DFT results

Task: estimate the harmonic transition-state theory on optB88-vdW//rev-vdW-DF2 result for the reaction Ru(cymene)(tmm)* → Ru(cyclo[C(C(CH3)2)CHCHC(CH3)CHCH])(tmm)* + H* on Ru(0001) precovered with 1.9 tmm per nm² (1.59 nm² cell, cymene: p-cymene, tmm: trimethylenemethane) (remark: the same calculation in rev-vdW-DF2 missed its lab check on clean surfaces' barriers; the barrier may be too high, as the path starts above the reactants' lowest state; any barrier to entering the layer is left out; may be too fast, as any rise to the separated fragments isn't counted).
Answer: log10(reaction probability per collision from the gas) at 300 °C, site blocking by the layer ignored -5.9

Q: What does harmonic transition-state theory on optB88-vdW//rev-vdW-DF2 give for the transfer of one hydrogen atom from CH3OH* to the surface, leaving CH2OH*, on Rh(211) initially covered with 1.7 Cp rings/nm² (supercell area of 1.78 nm²) (remark: the same calculation in rev-vdW-DF2 missed its lab check on clean surfaces' barriers; the search may have missed a lower arrangement of the layer; any barrier to entering the layer is left out)?
A: The log10(reaction probability per collision from the gas) at 300 °C, site blocking by the layer ignored is -2.1.

Q: What does harmonic transition-state theory on optB88-vdW//rev-vdW-DF2 give for the reaction CH3OH* → CH3O* + H* on Mo(321) precovered with 2.7 CH2CHCH2 per nm² (1.11 nm² cell) (remark: the same calculation in rev-vdW-DF2 missed its lab check on clean surfaces' barriers; any barrier to entering the layer is left out)?
A: The log10(reaction probability per collision from the gas) at 300 °C, site blocking by the layer ignored is 0.0.

Q: What does harmonic transition-state theory on r2SCAN+rVV10//rev-vdW-DF2 give for the reaction SiHCl3* → SiCl3* + H* on Si-terminated TaSi2(10-12) precovered with 15.7 F per nm² (1.53 nm² cell) (remark: the same calculation in rev-vdW-DF2 missed its lab check on clean surfaces' barriers; the layer has a lower arrangement that the search missed; the surface itself rearranges; counts from the reactant's rearranged layer; the top may be too high, as its layer is in a higher form than the reactant's; the search may have missed a lower arrangement of the layer; may include a further rebuilding of the surface; may be too fast, as any rise to the separated fragments isn't counted)?
A: The log10(reaction probability per collision from the gas) at 300 °C, site blocking by the layer ignored is -19.8.

Task: estimate the harmonic transition-state theory on optB88-vdW//rev-vdW-DF2 result for Ir(CH2CHCH2)3* → Ir(CH2CHCH2)2(CH2CCH2)* + H* on Ir(111) already carrying 5.0 × 10¹⁴ CH3C/cm² (supercell area of 1.61 nm²) (remark: the same calculation in rev-vdW-DF2 missed its lab check on clean surfaces' barriers; the barrier may be too low, as DFT didn't follow the whole path; any barrier to entering the layer is left out).
Answer: log10(reaction probability per collision from the gas) at 300 °C, site blocking by the layer ignored -0.7

Task: estimate the harmonic transition-state theory on optB88-vdW//rev-vdW-DF2 result for the reaction Co(Me-amd)2* → Co(CH3NC(CH3)NCH2)(Me-amd)* + H* on Co/Si-terminated CoSi(100) precovered with 3.8 I per nm² (1.56 nm² cell, Me-amd: N,N'-dimethylacetamidinate) (remark: the same calculation in rev-vdW-DF2 missed its lab check on clean surfaces' barriers; the barrier may be far too high, as the path may not begin at the reactant's lowest pose; the search may have missed a lower arrangement of the layer; any barrier to entering the layer is left out; may be too fast, as any rise to the separated fragments isn't counted).
Answer: log10(reaction probability per collision from the gas) at 300 °C, site blocking by the layer ignored 0.0

Q: What does harmonic transition-state theory on RPBE//rev-vdW-DF2 give for the reaction Al(CH3CH(CH2)CH3)3* → Al(CH3CH(CH2)CH3)2* + CH3CH(CH2)CH3* on Al/Ni-terminated NiAl(110) precovered with 1.2 iPr-amd per nm² (1.64 nm² cell, iPr-amd: N,N'-diisopropylacetamidinate) (remark: getting through the layer probably has a higher barrier; may be too fast, as any rise to the separated fragments isn't counted)?
A: The log10(reaction probability per collision from the gas) at 300 °C, site blocking by the layer ignored is -34.6.